Calculated properties

| compound | method | remark | reaction energy (each species adsorbed separately) [eV] |
|---|---|---|---|
| dissociation of adsorbed CCO into adsorbed C2 and O on Rh(100) | RPBE//rev-vdW-DF2 | not checked against measurements | 1.40 |